Computed values

[HSE06 on r2SCAN geometries] amorphous In-Ga-Zn-O (In:Ga:Zn = 10:1:1), In atom (bonded to 5 O; 3.30 Å from the defect) at an O vacancy (charge +2; the missing O was bonded to 3 In; nearest metals In at 1.8 Å, In at 2.4 Å, In at 2.5 Å, In at 3.2 Å and In at 3.3 Å) (remark: such values missed their lab check, which had only other elements; a learned potential made the glass): ¹¹⁵In NQCC (C_Q) = -250 MHz
[LAK on r2SCAN geometries] amorphous In-Ga-Zn-O (In:Ga:Zn = 2:1:3), In atom (bonded to 6 O at 2.03 to 2.37 Å), melt-quench model no. 4, without defects (remark: such values missed their lab check, which had only other elements; a learned potential made the glass; the sign means little, as η is near 1): ¹¹⁵In NQCC (C_Q) = -338 MHz
[HSE06 on r2SCAN geometries] amorphous In-Ga oxide (In:Ga = 2:1), In atom (bonded to 6 O; 3.85 Å from the defect) at interstitial H (charge -1; as H on metal; nearest metals In at 1.8 Å, In at 1.9 Å, In at 2.9 Å, In at 3.0 Å and Ga at 3.7 Å) (remark: such values missed their lab check, which had only other elements; a learned potential made the glass; usually not the lowest form at this charge): ¹¹⁵In NQCC (C_Q) = 201 MHz
[LAK on r2SCAN geometries] amorphous In-Zn oxide (In:Zn = 5:1), In atom (bonded to 6 O at 2.09 to 2.40 Å), defect-free, quenched sample 5 (remark: such values missed their lab check, which had only other elements; a learned potential made the glass): ¹¹⁵In NQCC (C_Q) = -210 MHz
[LAK on r2SCAN geometries] amorphous In-Ga-Zn-O (In:Ga:Zn = 3:2:1), In atom (bonded to 6 O; 3.45 Å from the defect) at an O vacancy (charge +2; the missing O was bonded to 1 In, 1 Ga and 2 Zn; nearest metals Ga at 2.3 Å, Zn at 2.3 Å, Zn at 2.5 Å, In at 2.6 Å and Zn at 3.1 Å) (remark: such values missed their lab check, which had only other elements; a learned potential made the glass): ¹¹⁵In NQCC (C_Q) = 166 MHz
[LAK on r2SCAN geometries] amorphous In-Ga-Zn-O (In:Ga:Zn = 1:2:1), In atom (bonded to 6 O; 3.73 Å from the defect) at an O vacancy (charge +2; the missing O was bonded to 1 In and 2 Zn; nearest metals Zn at 2.0 Å, In at 2.0 Å, Zn at 2.1 Å, Ga at 3.5 Å and In at 3.7 Å) (remark: such values missed their lab check, which had only other elements; a learned potential made the glass; includes a lasting rearrangement of the glass): ¹¹⁵In NQCC (C_Q) = -132 MHz
[r2SCAN with semicore states] amorphous indium-gallium oxide (3:1 In:Ga), In atom (bonded to 6 O at 2.10 to 2.27 Å), melt-quench model no. 5, without defects (remark: such values missed their lab check, which had only other elements; a learned potential made the glass): ¹¹⁵In NQCC (C_Q) = 225 MHz
[HSE06 on r2SCAN geometries] amorphous In-Ga-Zn-O (In:Ga:Zn = 5:1:6), In atom (with a share of the trapped electrons; neighbours O at 2.13, 2.13 and 2.22 Å; nearest metal Ga at 2.95 Å; 1.57 Å from the defect) at an O vacancy (charge 0; the missing O was bonded to 2 In and 1 Ga; nearest metals In at 1.6 Å, Ga at 1.7 Å, In at 2.4 Å, Zn at 3.3 Å and In at 3.6 Å) (remark: such values missed their lab check, which had only other elements; a learned potential made the glass; it may ionize in a larger cell): ¹¹⁵In NQCC (C_Q) = 256 MHz, quadrupole asymmetry parameter η = 0.58
[r2SCAN meta-GGA] amorphous indium-zinc oxide (1:1 In:Zn), In atom (bonded to 5 O; 3.71 Å from the defect) at an O vacancy (charge +2; the missing O was bonded to 1 In and 3 Zn; nearest metals In at 1.9 Å, Zn at 2.2 Å, Zn at 2.6 Å, Zn at 3.0 Å and Zn at 3.3 Å) (remark: such values missed their lab check, which had only other elements; a learned potential made the glass; includes a lasting rearrangement of the glass): ¹¹⁵In NQCC (C_Q) = 143 MHz, quadrupole asymmetry parameter η = 0.14
[HSE06 on r2SCAN geometries] amorphous In2O3, In atom (neighbours O at 2.09, 2.13, 2.16 and 2.19 Å; H at 1.84 Å; nearest metal In at 3.19 Å; 1.84 Å from the defect) at an O vacancy with one H 2.5 Å away (charge -1; as H on metal; the missing O was bonded to 3 In; the metals nearest to the vacant site are In at 1.7 Å, In at 2.0 Å, In at 2.5 Å, In at 3.3 Å and In at 4.0 Å) (remark: such values missed their lab check, which had only other elements; a learned potential made the glass; it may ionize in a larger cell; metals trap two of the electrons, and in HSE06 such forms are almost never as stable as charge +1): ¹¹⁵In NQCC (C_Q) = -147 MHz, quadrupole asymmetry parameter η = 0.83
[r2SCAN meta-GGA] low-density amorphous InGaZnO4 (4.75 g/cm³), In atom (bonded to 5 O; 2.63 Å from the defect) at an O vacancy (charge +2; the missing O was bonded to 1 In, 1 Ga and 2 Zn; nearest metals Zn at 1.9 Å, Ga at 2.2 Å, In at 2.6 Å, Zn at 2.7 Å and Zn at 3.0 Å) (remark: such values missed their lab check, which had only other elements; a learned potential made the glass; includes a lasting rearrangement of the glass): ¹¹⁵In NQCC (C_Q) = 241 MHz, quadrupole asymmetry parameter η = 0.32
[LAK on r2SCAN geometries] amorphous In-Ga-Zn-O (In:Ga:Zn = 2:3:1), In atom (bonded to 6 O; to 5 O without the defect; 3.12 Å from the defect) at interstitial H (charge -1; as a hydroxyl; nearest metals Ga at 2.3 Å, Zn at 2.5 Å, In at 2.6 Å, Ga at 3.1 Å and In at 3.1 Å) (remark: such values missed their lab check, which had only other elements; a learned potential made the glass; metals trap two of the electrons, and in HSE06 such forms are almost never as stable as charge +1; includes a lasting rearrangement of the glass; the sign means little, as η is near 1): ¹¹⁵In NQCC (C_Q) = 181 MHz
[LAK on r2SCAN geometries] amorphous indium-zinc oxide (1:3 In:Zn), In atom (bonded to 5 O at 2.06 to 2.28 Å), melt-quench model no. 5, without defects (remark: such values missed their lab check, which had only other elements; a learned potential made the glass): ¹¹⁵In NQCC (C_Q) = -225 MHz
[LAK on r2SCAN geometries] amorphous In-Zn oxide (In:Zn = 2:1), In atom (bonded to 6 O; 2.69 Å from the defect) at interstitial H (charge +1; as a hydroxyl; nearest metals In at 2.6 Å, In at 2.7 Å, In at 2.8 Å, In at 2.9 Å and In at 3.0 Å) (remark: such values missed their lab check, which had only other elements; a learned potential made the glass): ¹¹⁵In NQCC (C_Q) = 136 MHz
[r2SCAN with semicore states] amorphous indium-gallium oxide (1:2 In:Ga), In atom (bonded to 4 O at 2.02 to 2.10 Å), melt-quench model no. 7, without defects (remark: such values missed their lab check, which had only other elements; a learned potential made the glass): ¹¹⁵In NQCC (C_Q) = -310 MHz
[LAK on r2SCAN geometries] amorphous In-Zn oxide (In:Zn = 1:2), In atom (bonded to 6 O; 3.98 Å from the defect) at an O vacancy (charge +2; the missing O was bonded to 2 In and 1 Zn; nearest metals In at 2.1 Å, Zn at 2.2 Å, In at 2.3 Å, Zn at 2.6 Å and Zn at 3.2 Å) (remark: such values missed their lab check, which had only other elements; a learned potential made the glass): ¹¹⁵In NQCC (C_Q) = -155 MHz